Relaxed structures from a DFT study of Mn on Al's site at the As core of the 30° Shockley partial in AlAs (F-43m)

They can include metastable forms and reference structures, such as a clean host or a free molecule. Learned potentials proposed many of the starting structures, and made any amorphous part.

The defect in the dipole's cell (Al287As288Mn, charge -2, net moment 4 μB), relaxed in r2SCAN:
576
Lattice="21.4726 -19.6914 0.9582 20.3661 19.6914 -0.876 0 0 16.0645" pbc="T T T"
As 12.511 9.417 -0.386
Al 14.847 10.226 -0.26
Al 28.772 10.24 -0.305
As 17.211 6.132 -0.216
As 24.186 6.132 -0.177
Al 19.533 6.945 -0.178
Al 26.498 6.948 -0.229
As 19.512 9.405 -0.188
As 26.467 9.403 -0.229
Al 21.833 10.222 -0.179
As 14.875 12.692 -0.23
Al 17.208 13.507 -0.152
Al 24.152 13.501 -0.166
Al 24.254 3.676 -0.123
As 21.835 12.681 -0.14
As 17.27 15.968 -0.059
As 24.172 15.958 -0.084
Al 15.191 0.382 0.025
Al 19.603 16.804 -0.033
As 12.975 -0.513 0.1
Al 26.906 -2.861 0.218
Al 13.032 -2.927 0.297
As 31.691 -3.595 0.367
Al 10.749 -6.301 0.476
Al 31.671 -6.081 0.469
As 10.785 -3.899 0.494
As 8.404 -7.015 0.607
Al 6.111 -2.898 0.734
Al 34.047 -2.819 0.827
As 6.12 -0.431 0.921
Al 3.893 0.443 0.99
As 41.256 -0.423 1.076
Al 38.965 0.41 1.136
As 34.21 -0.375 1.228
As 4.23 2.889 1.215
Al 6.605 3.673 1.28
As 6.653 6.143 1.375
Al 34.544 3.749 1.48
As 34.586 6.197 1.518
Al 9.002 6.935 1.538
As 11.431 2.796 1.625
As 32.236 3.022 1.637
Al 11.345 10.264 1.6
As 13.7 6.128 1.691
Al 29.955 7.01 1.662
As 29.94 9.451 1.684
As 9.58 -0.63 1.832
Al 13.75 3.657 1.754
Al 27.722 3.684 1.828
As 20.707 6.132 1.837
As 27.663 6.143 1.772
Al 16.029 6.944 1.778
Al 23.023 6.948 1.831
As 16.019 9.409 1.76
As 22.994 9.405 1.824
Al 18.347 10.224 1.818
Al 25.309 10.221 1.788
As 25.302 12.674 1.825
As 30.08 -0.427 1.917
As 18.455 2.859 1.874
As 25.419 2.859 1.89
Al 20.769 3.674 1.893
As 18.364 12.686 1.858
Al 20.687 13.508 1.879
Al 23.057 16.804 1.949
As 23.258 -0.421 2.032
Al 11.8 0.366 2.008
Al 18.618 0.404 2.038
Al 25.561 0.403 2
As 20.735 15.967 1.967
As 16.333 -0.421 2.07
As 18.753 -16.817 2.212
Al 21.07 -15.986 2.175
As 21.142 -13.525 2.249
Al 21.139 -6.148 2.247
As 21.082 -3.692 2.175
Al 16.443 -2.875 2.202
Al 23.396 -2.875 2.177
Al 16.528 -12.69 2.311
Al 23.468 -12.707 2.257
As 16.533 -10.237 2.335
As 23.491 -10.245 2.281
Al 18.846 -9.421 2.286
Al 25.82 -9.431 2.324
As 18.825 -6.965 2.267
As 25.812 -6.969 2.292
As 14.161 -3.739 2.311
As 28.097 -3.687 2.267
Al 30.42 -2.829 2.304
Al 32.212 0.67 2.304
Al 14.193 -6.182 2.354
Al 28.14 -6.146 2.361
Al 9.578 -3.027 2.43
As 30.493 -10.273 2.46
Al 11.901 -9.461 2.467
As 11.893 -7.025 2.496
As 32.839 -6.945 2.508
Al 7.247 -6.201 2.629
Al 35.183 -6.16 2.726
As 7.256 -3.757 2.694
As 35.238 -3.698 2.817
Al 7.494 0.39 2.805
Al 37.593 -2.887 2.916
As 2.803 -0.423 2.993
Al 0.527 0.42 3.044
As 37.811 -0.432 3.124
Al 35.513 0.372 3.221
As 7.818 2.817 3.278
As 35.661 2.854 3.449
Al 33.433 6.999 3.548
Al 10.2 3.58 3.577
As 10.179 6.073 3.571
As 12.512 9.415 3.631
Al 31.142 3.827 3.678
As 31.103 6.258 3.668
Al 12.509 6.933 3.678
Al 28.782 10.252 3.708
As 14.947 2.852 3.807
As 28.887 2.861 3.825
As 17.212 6.132 3.802
As 24.192 6.137 3.837
Al 19.535 6.947 3.839
Al 26.502 6.961 3.784
As 19.516 9.408 3.828
As 26.473 9.416 3.786
Al 14.846 10.23 3.757
Al 21.837 10.227 3.837
As 14.868 12.698 3.788
Al 24.168 13.513 3.849
As 21.946 2.858 3.911
Al 17.27 3.669 3.865
Al 24.252 3.679 3.89
As 21.848 12.688 3.875
Al 17.203 13.509 3.868
As 24.216 15.974 3.925
As 19.8 -0.419 4.047
As 26.69 -0.419 4.041
Al 15.113 0.397 4.039
Al 22.093 0.402 4.029
Al 28.993 0.384 3.962
As 17.258 15.97 3.966
Al 19.591 16.803 3.989
As 12.807 -0.439 4.122
As 22.214 -16.809 4.177
Al 17.598 -15.996 4.235
Al 24.551 -15.983 4.188
As 17.612 -3.698 4.212
As 24.577 -3.696 4.208
Al 19.913 -2.874 4.175
Al 26.897 -2.866 4.242
As 17.669 -13.531 4.304
As 24.625 -13.521 4.268
Al 19.984 -12.707 4.266
Al 26.965 -12.714 4.331
As 20.003 -10.246 4.291
As 26.996 -10.244 4.344
Al 22.323 -9.427 4.286
As 22.308 -6.968 4.264
Al 17.663 -6.151 4.278
Al 24.631 -6.154 4.287
Al 12.97 -2.892 4.288
Al 15.378 -9.431 4.359
Al 29.332 -9.424 4.445
As 15.36 -6.984 4.352
As 29.344 -6.945 4.393
As 31.705 -3.587 4.379
As 13.07 -10.253 4.453
Al 10.712 -6.168 4.49
Al 31.675 -6.078 4.483
As 10.675 -3.709 4.501
As 8.403 -6.993 4.622
Al 6.175 -2.888 4.746
Al 34.083 -2.851 4.83
As 6.37 -0.424 4.857
Al 32.28 0.669 4.892
Al 4.062 0.414 4.957
As 41.205 -0.424 5.113
Al 38.913 0.411 5.176
As 4.26 2.874 5.22
As 34.417 -0.443 5.265
Al 6.624 3.661 5.286
As 6.663 6.135 5.377
Al 34.566 3.755 5.481
As 34.594 6.201 5.536
Al 9.009 6.925 5.55
Al 11.346 10.264 5.615
As 11.412 2.805 5.666
As 32.278 2.999 5.657
As 13.699 6.125 5.713
Al 29.95 7.024 5.692
As 29.938 9.465 5.706
Al 13.743 3.654 5.787
Al 27.713 3.69 5.817
As 27.66 6.15 5.785
Al 16.03 6.944 5.796
Al 23.025 6.949 5.846
As 16.021 9.409 5.774
As 22.996 9.406 5.841
Al 18.349 10.225 5.833
Al 25.311 10.224 5.805
As 25.304 12.677 5.845
As 18.462 2.861 5.893
As 25.412 2.862 5.903
Al 20.775 3.675 5.911
As 20.71 6.133 5.853
As 18.37 12.686 5.87
Al 20.695 13.511 5.891
As 16.325 -0.42 6.044
As 30.275 -0.362 5.96
Al 18.617 0.405 6.029
Al 25.531 0.404 6.03
As 20.751 15.971 5.974
Al 23.076 16.811 5.953
As 23.239 -0.424 6.058
Al 11.65 0.378 6.13
As 18.741 -16.817 6.23
Al 21.061 -15.986 6.194
As 21.081 -3.694 6.198
Al 16.432 -2.875 6.205
Al 23.393 -2.877 6.197
As 21.139 -13.525 6.267
Al 16.535 -12.689 6.328
Al 23.464 -12.701 6.275
As 23.493 -10.239 6.297
Al 18.848 -9.421 6.306
Al 25.823 -9.425 6.34
As 18.825 -6.966 6.289
As 25.821 -6.96 6.308
Al 21.139 -6.15 6.267
As 14.138 -3.71 6.292
As 28.122 -3.664 6.279
Al 30.45 -2.792 6.316
As 16.537 -10.238 6.358
Al 14.185 -6.162 6.354
Al 28.15 -6.129 6.375
As 30.496 -10.28 6.472
Al 11.897 -9.444 6.463
As 11.884 -7.003 6.467
As 32.836 -6.945 6.525
Al 9.56 -2.962 6.593
Al 7.248 -6.193 6.655
As 7.251 -3.753 6.738
Al 35.179 -6.159 6.752
As 35.226 -3.697 6.858
Al 37.578 -2.88 6.943
As 2.867 -0.414 6.948
As 9.596 -0.582 6.952
Al 0.574 0.417 7.02
Al 7.432 0.412 6.963
As 37.761 -0.421 7.182
Al 35.464 0.434 7.308
As 7.789 2.85 7.311
As 35.662 2.892 7.477
Al 10.181 3.586 7.619
As 10.175 6.081 7.592
Al 33.427 7.008 7.561
As 12.513 9.419 7.646
Al 31.12 3.764 7.669
As 31.112 6.214 7.673
Al 12.505 6.937 7.698
Al 28.774 10.255 7.727
As 14.961 2.855 7.827
As 28.853 2.887 7.83
As 17.216 6.14 7.818
Al 26.5 6.954 7.803
As 19.517 9.411 7.844
As 26.47 9.41 7.803
Al 14.849 10.228 7.773
As 14.878 12.693 7.802
Al 29.027 0.437 7.913
As 21.947 2.857 7.932
Al 17.275 3.679 7.883
Al 24.256 3.678 7.909
As 24.189 6.135 7.855
Al 19.539 6.951 7.855
Al 21.838 10.229 7.853
As 21.844 12.688 7.892
Al 17.211 13.509 7.881
Al 24.162 13.514 7.866
As 24.197 15.971 7.946
As 26.728 -0.41 8.029
As 17.276 15.969 7.973
Al 19.612 16.805 7.999
As 12.935 -0.438 8.096
As 19.773 -0.417 8.063
Al 15.193 0.4 8.054
Al 22.073 0.4 8.05
As 22.226 -16.811 8.183
Al 24.563 -15.989 8.191
As 17.593 -3.692 8.225
As 24.586 -3.69 8.222
Al 19.899 -2.872 8.19
Al 17.606 -15.989 8.26
As 17.673 -13.527 8.324
As 24.63 -13.525 8.275
Al 19.987 -12.704 8.285
Al 26.971 -12.722 8.338
As 20.008 -10.244 8.309
Al 22.327 -9.425 8.304
As 22.314 -6.966 8.28
Al 17.651 -6.147 8.293
Al 24.637 -6.149 8.302
Al 12.987 -2.892 8.309
Al 26.907 -2.86 8.251
As 26.997 -10.25 8.355
Al 15.367 -9.423 8.371
As 15.343 -6.971 8.361
As 29.341 -6.946 8.406
As 31.691 -3.595 8.399
As 13.052 -10.232 8.468
Al 29.33 -9.424 8.453
Al 10.745 -6.246 8.514
Al 31.671 -6.081 8.5
As 10.742 -3.837 8.53
As 8.408 -6.999 8.64
Al 6.141 -2.868 8.771
Al 34.046 -2.819 8.859
As 6.221 -0.404 8.938
Al 3.965 0.429 9.002
As 41.271 -0.423 9.109
Al 38.976 0.409 9.169
As 4.239 2.885 9.242
As 34.208 -0.376 9.262
Al 6.608 3.675 9.314
As 6.656 6.147 9.4
Al 34.544 3.75 9.512
As 34.586 6.198 9.549
Al 9.001 6.948 9.561
Al 11.347 10.269 9.631
As 11.427 2.811 9.68
As 32.236 3.022 9.669
As 13.704 6.134 9.728
Al 29.956 7.016 9.693
As 29.94 9.459 9.715
Al 13.745 3.664 9.802
As 27.664 6.147 9.804
Al 16.032 6.949 9.814
As 16.023 9.414 9.793
Al 25.311 10.226 9.82
As 30.08 -0.428 9.949
As 18.458 2.862 9.912
As 25.42 2.861 9.922
Al 20.771 3.676 9.928
Al 27.722 3.686 9.86
As 20.709 6.135 9.87
Al 23.024 6.951 9.863
As 22.996 9.408 9.857
Al 18.35 10.228 9.85
As 18.368 12.69 9.89
As 25.305 12.679 9.858
Al 20.693 13.512 9.91
As 9.554 -0.586 10.046
Al 25.56 0.404 10.032
As 20.747 15.972 9.998
Al 23.072 16.809 9.978
As 16.324 -0.415 10.096
As 23.257 -0.42 10.064
Al 11.751 0.371 10.083
Al 18.611 0.406 10.062
As 18.758 -16.818 10.244
Al 21.075 -15.989 10.206
As 21.081 -3.691 10.207
Al 16.426 -2.869 10.23
Al 23.395 -2.875 10.21
As 21.145 -13.527 10.282
Al 16.529 -12.689 10.343
Al 23.471 -12.709 10.289
As 23.494 -10.246 10.313
Al 18.846 -9.42 10.318
As 18.825 -6.964 10.298
As 25.813 -6.97 10.324
Al 21.139 -6.148 10.279
As 14.134 -3.708 10.325
As 28.098 -3.687 10.299
Al 30.421 -2.829 10.336
Al 32.211 0.67 10.335
As 16.534 -10.236 10.367
Al 25.822 -9.433 10.354
Al 14.181 -6.155 10.377
Al 28.141 -6.146 10.393
As 30.493 -10.263 10.483
Al 11.894 -9.433 10.502
As 11.879 -6.99 10.536
As 32.84 -6.941 10.539
Al 9.566 -2.946 10.514
Al 7.248 -6.188 10.664
As 7.26 -3.749 10.736
Al 35.185 -6.158 10.757
As 35.24 -3.696 10.848
Al 37.595 -2.886 10.946
Al 7.538 0.408 10.916
As 2.85 -0.417 11.015
Al 0.56 0.417 11.07
As 37.814 -0.431 11.153
Al 35.514 0.373 11.251
As 7.808 2.85 11.319
As 35.663 2.855 11.479
Al 10.188 3.627 11.62
As 10.171 6.112 11.59
Al 33.433 7.002 11.575
Al 31.142 3.828 11.709
As 31.103 6.26 11.698
Al 12.507 6.943 11.712
As 12.514 9.424 11.662
Al 28.784 10.256 11.74
As 14.943 2.853 11.845
As 17.212 6.134 11.835
Al 26.503 6.963 11.816
As 26.474 9.418 11.818
Al 14.848 10.235 11.79
As 14.871 12.702 11.82
As 21.947 2.858 11.945
As 28.887 2.861 11.856
Al 17.261 3.672 11.901
Al 24.252 3.679 11.923
As 24.192 6.137 11.869
Al 19.534 6.948 11.871
As 19.516 9.409 11.86
Al 21.837 10.228 11.869
As 21.848 12.689 11.908
Al 17.205 13.511 11.9
Al 24.167 13.514 11.882
Al 28.992 0.384 11.994
As 17.261 15.972 11.997
As 24.213 15.975 11.964
Al 19.594 16.804 12.017
As 19.793 -0.418 12.075
As 26.69 -0.42 12.073
Al 15.097 0.391 12.072
Al 22.088 0.402 12.059
As 22.222 -16.811 12.208
Al 24.558 -15.987 12.215
As 17.605 -3.695 12.236
As 24.576 -3.697 12.24
Al 19.907 -2.873 12.204
As 12.818 -0.415 12.153
Al 17.6 -15.996 12.266
As 17.67 -13.531 12.335
As 24.63 -13.523 12.298
Al 19.986 -12.707 12.297
As 20.004 -10.246 12.323
Al 22.324 -9.427 12.318
As 22.309 -6.968 12.295
Al 24.632 -6.154 12.318
Al 17.659 -6.147 12.306
Al 26.897 -2.867 12.274
Al 12.963 -2.842 12.319
Al 26.969 -12.713 12.36
As 26.998 -10.243 12.375
Al 15.376 -9.423 12.385
As 15.355 -6.974 12.371
As 29.345 -6.944 12.424
As 31.706 -3.586 12.411
As 13.07 -10.25 12.476
Al 29.333 -9.423 12.475
Al 10.705 -6.13 12.546
Al 31.676 -6.077 12.514
As 10.662 -3.663 12.585
As 8.405 -6.989 12.655
Al 6.174 -2.893 12.783
Al 34.084 -2.85 12.862
As 6.374 -0.428 12.933
Al 32.279 0.669 12.924
Al 4.068 0.415 13.014
As 41.213 -0.422 13.132
Al 38.919 0.412 13.202
As 34.417 -0.442 13.294
As 4.256 2.877 13.256
Al 6.615 3.675 13.32
As 6.662 6.145 13.415
Al 34.567 3.754 13.511
As 34.595 6.2 13.563
Al 9.009 6.936 13.583
Al 11.346 10.268 13.648
As 11.369 2.828 13.652
As 32.278 3 13.688
As 13.697 6.124 13.743
Al 29.95 7.021 13.723
As 29.939 9.46 13.736
Al 13.691 3.645 13.804
Al 27.713 3.689 13.848
As 27.659 6.148 13.817
Al 16.023 6.944 13.827
As 16.02 9.41 13.806
Al 25.307 10.216 13.837
As 18.459 2.859 13.924
As 25.412 2.86 13.935
Al 20.771 3.673 13.943
As 20.707 6.131 13.885
Al 23.023 6.945 13.878
As 22.991 9.402 13.873
Al 18.348 10.224 13.865
As 18.367 12.685 13.902
As 25.294 12.666 13.878
Al 20.691 13.509 13.923
As 30.274 -0.362 13.992
As 20.743 15.969 14.007
Al 23.064 16.809 13.986
As 16.329 -0.422 14.076
As 23.235 -0.424 14.089
Al 18.614 0.402 14.063
Al 25.529 0.403 14.061
Al 21.064 -15.987 14.223
As 21.077 -3.693 14.226
Al 16.43 -2.874 14.235
Al 23.391 -2.878 14.228
Mn 11.59 0.361 14.227
As 18.743 -16.817 14.261
As 21.141 -13.525 14.298
Al 23.467 -12.702 14.305
As 23.494 -10.24 14.329
Al 18.847 -9.419 14.335
As 18.823 -6.964 14.317
As 25.821 -6.961 14.341
Al 21.137 -6.149 14.297
As 14.14 -3.713 14.311
As 28.123 -3.665 14.311
Al 30.451 -2.793 14.348
Al 16.534 -12.687 14.357
As 16.536 -10.235 14.385
Al 25.824 -9.426 14.373
Al 14.189 -6.16 14.381
Al 28.151 -6.131 14.408
As 30.496 -10.272 14.506
Al 11.899 -9.454 14.489
As 11.892 -7.017 14.492
As 32.837 -6.942 14.557
Al 7.239 -6.214 14.686
Al 9.533 -2.98 14.708
Al 35.18 -6.157 14.784
As 7.231 -3.779 14.777
As 35.226 -3.695 14.89
Al 37.578 -2.879 14.973
As 2.844 -0.415 14.984
Al 0.557 0.419 15.051
Al 7.35 0.405 15.062
As 37.762 -0.42 15.208
Al 35.464 0.435 15.337
As 7.771 2.844 15.345
As 9.508 -0.608 15.381
As 35.661 2.893 15.508
Al 10.178 3.588 15.606
As 10.166 6.085 15.629
Al 33.429 6.999 15.59
Al 31.12 3.762 15.7
As 31.112 6.21 15.704
Al 12.5 6.934 15.723
As 14.943 2.84 15.842
Al 29.026 0.436 15.945
As 28.853 2.885 15.862
Al 17.258 3.669 15.908
As 21.946 2.855 15.963
As 19.773 -0.418 16.097
As 26.726 -0.411 16.061
Al 22.072 0.399 16.083
As 22.221 -16.81 16.218
Al 24.558 -15.985 16.225
Al 19.9 -2.873 16.222
Al 17.605 -15.988 16.29
As 24.629 -13.523 16.309
Al 19.987 -12.704 16.314
As 20.006 -10.243 16.339
Al 22.326 -9.425 16.335
As 22.312 -6.965 16.311
Al 17.653 -6.148 16.324
Al 24.636 -6.15 16.333
As 17.596 -3.694 16.255
As 24.584 -3.691 16.253
As 17.671 -13.525 16.353
Al 26.97 -12.72 16.375
As 26.997 -10.248 16.392
Al 15.368 -9.426 16.401
As 15.346 -6.974 16.389
As 29.341 -6.947 16.442
As 13.056 -10.244 16.494
Al 29.331 -9.426 16.491
